Computed values

We ran r2SCAN shifted to the HSE06 gap on cubic TaThN3 and found that its n∞ is 3.67, its high-frequency relative permittivity is 13.5, its index of refraction at 589 nm is 3.21, its photon energy at which the direct absorption coefficient reaches 1 μm⁻¹ is 0.91 eV, its theoretical energy difference ΔE (absorption onset minus band gap) is 0.01 eV and its photon energy at which the direct absorption coefficient reaches 10 μm⁻¹ is 1.35 eV.

We ran r2SCAN+rVV10 shifted to the HSE06 gap on FrBiCl14 [P1] and found that its n∞ is 1.88, its high-frequency relative permittivity is 3.52, its index of refraction at 589 nm is 1.97, its zero-frequency electronic birefringence Δn(0) is 0.360, its Δn(589 nm) is 0.432 and its Abbe coefficient is 12.

When VNa2KBr6 [R3] is calculated with r2SCAN+U+rVV10 shifted to the HSE06 gap, the n∞ is 1.78, the high-frequency relative permittivity is 3.17, the index of refraction at 589 nm is 1.84, the zero-frequency electronic birefringence Δn(0) is 0.004, the Δn(589 nm) is 0.009 and the Abbe coefficient is 15.

When Y2SiP4O15 [P21212] is calculated with r2SCAN shifted to the HSE06 gap, the n∞ is 1.57, the high-frequency relative permittivity is 2.47, the index of refraction at 589 nm is 1.58, the zero-frequency electronic birefringence Δn(0) is 0.040, the Δn(589 nm) is 0.041 and the Abbe coefficient is 75.

When TmHo2Rb3O6 [C2/m] is calculated with r2SCAN shifted to the HSE06 gap, the n∞ is 1.83, the high-frequency relative permittivity is 3.33, the index of refraction at 589 nm is 1.85, the zero-frequency electronic birefringence Δn(0) is 0.059, the Δn(589 nm) is 0.062 and the Abbe coefficient is 43.

We ran r2SCAN+rVV10 shifted to the HSE06 gap on TlRbI2 [P4/mmm] and found that its n∞ is 2.19, its high-frequency relative permittivity is 4.81, its index of refraction at 589 nm is 2.33, its zero-frequency electronic birefringence Δn(0) is 0.006, its Δn(589 nm) is 0.015 and its Abbe coefficient is 11.

When C12H11N2O8V [P21/m] is calculated with r2SCAN+rVV10 shifted to the HSE06 gap, the n∞ is 1.82, the high-frequency relative permittivity is 3.30, the index of refraction at 589 nm is 1.87, the zero-frequency electronic birefringence Δn(0) is 0.301, the Δn(589 nm) is 0.345 and the Abbe coefficient is 20.

We ran r2SCAN shifted to the HSE06 gap on GaNa2BSe4 [I-4] and found that its n∞ is 2.33, its high-frequency relative permittivity is 5.45, its index of refraction at 589 nm is 2.47, its zero-frequency electronic birefringence Δn(0) is 0.073, its Δn(589 nm) is 0.065 and its Abbe coefficient is 13.